r²SCAN run on Ba6Sc2Al4O15 [P2/c, no. 13] finished: mean on-site interatomic force constant (IFC) for Ba = 115 N/m, mean on-site interatomic force constant (IFC) for Sc = 227 N/m, mean on-site interatomic force constant (IFC) for Al = 445 N/m, mean on-site interatomic force constant (IFC) for O = 192 N/m
r²SCAN run on Hf5ZnSb3 [P63/mcm] finished: mean on-site interatomic force constant (IFC) for Hf = 159 N/m, mean on-site interatomic force constant (IFC) for Zn = 135 N/m, mean on-site interatomic force constant (IFC) for Sb = 160 N/m
r²SCAN+rVV10 run on K6MnSe4 [P6_3mc, no. 186] finished: mean on-site interatomic force constant (IFC) for K = 32 N/m, mean on-site interatomic force constant (IFC) for Mn = 95 N/m, mean on-site interatomic force constant (IFC) for Se = 64 N/m
r²SCAN+U run on CaVP4O12 [C2/c] finished: mean on-site interatomic force constant (IFC) for Ca = 145 N/m, mean on-site interatomic force constant (IFC) for V = 231 N/m, mean on-site interatomic force constant (IFC) for P = 1040 N/m, mean on-site interatomic force constant (IFC) for O = 394 N/m
r²SCAN+rVV10 run on Cu3Mg(OH)6Cl2 [P-3m1] finished: mean on-site interatomic force constant (IFC) for Cu = 224 N/m, mean on-site interatomic force constant (IFC) for Mg = 158 N/m, mean on-site interatomic force constant (IFC) for O = 410 N/m, mean on-site interatomic force constant (IFC) for H = 263 N/m, mean on-site interatomic force constant (IFC) for Cl = 46 N/m
r²SCAN run on KCa(CO3)F [P-6m2, no. 187] finished: mean on-site interatomic force constant (IFC) for K = 46 N/m, mean on-site interatomic force constant (IFC) for Ca = 127 N/m, mean on-site interatomic force constant (IFC) for C = 922 N/m, mean on-site interatomic force constant (IFC) for O = 387 N/m, mean on-site interatomic force constant (IFC) for F = 69 N/m
r²SCAN+rVV10 run on Ba2GeTe2Se2 [P2_1/m, no. 11] finished: mean on-site interatomic force constant (IFC) for Ba = 55 N/m, mean on-site interatomic force constant (IFC) for Ge = 195 N/m, mean on-site interatomic force constant (IFC) for Te = 69 N/m, mean on-site interatomic force constant (IFC) for Se = 103 N/m
r²SCAN+U run on Ba4Mn2O7 [Cmce, no. 64] finished: mean on-site interatomic force constant (IFC) for Ba = 111 N/m, mean on-site interatomic force constant (IFC) for Mn = 308 N/m, mean on-site interatomic force constant (IFC) for O = 128 N/m
r²SCAN run on LaMg2Pd [Cmcm, no. 63] finished: mean on-site interatomic force constant (IFC) for La = 66 N/m, mean on-site interatomic force constant (IFC) for Mg = 64 N/m, mean on-site interatomic force constant (IFC) for Pd = 55 N/m
r²SCAN run on Sr2Ru3O8 [C2/m] finished: mean on-site interatomic force constant (IFC) for Sr = 121 N/m, mean on-site interatomic force constant (IFC) for Ru = 468 N/m, mean on-site interatomic force constant (IFC) for O = 190 N/m
r²SCAN+rVV10 run on C8H10N4NiO6S2 [P-1] finished: mean on-site interatomic force constant (IFC) for Ni = 158 N/m, mean on-site interatomic force constant (IFC) for C = 800 N/m, mean on-site interatomic force constant (IFC) for O = 455 N/m, mean on-site interatomic force constant (IFC) for N = 806 N/m, mean on-site interatomic force constant (IFC) for H = 241 N/m, mean on-site interatomic force constant (IFC) for S = 221 N/m
r²SCAN+rVV10 run on AlTeS3 [P21/c] finished: mean on-site interatomic force constant (IFC) for Al = 211 N/m, mean on-site interatomic force constant (IFC) for Te = 146 N/m, mean on-site interatomic force constant (IFC) for S = 134 N/m
r²SCAN run on Sr3P3N7 [P2/c, no. 13] finished: mean on-site interatomic force constant (IFC) for Sr = 105 N/m, mean on-site interatomic force constant (IFC) for P = 755 N/m, mean on-site interatomic force constant (IFC) for N = 369 N/m
r²SCAN run on MgScGaO4 [Imma, no. 74] finished: mean on-site interatomic force constant (IFC) for Mg = 184 N/m, mean on-site interatomic force constant (IFC) for Sc = 299 N/m, mean on-site interatomic force constant (IFC) for Ga = 306 N/m, mean on-site interatomic force constant (IFC) for O = 217 N/m
r²SCAN run on CoMn2S4 [C2/m, no. 12] finished: mean on-site interatomic force constant (IFC) for Co = 56 N/m, mean on-site interatomic force constant (IFC) for Mn = 124 N/m, mean on-site interatomic force constant (IFC) for S = 106 N/m
r²SCAN run on minrecordite (CaZn(CO3)2) finished: mean on-site interatomic force constant (IFC) for Ca = 126 N/m, mean on-site interatomic force constant (IFC) for Zn = 130 N/m, mean on-site interatomic force constant (IFC) for C = 896 N/m, mean on-site interatomic force constant (IFC) for O = 396 N/m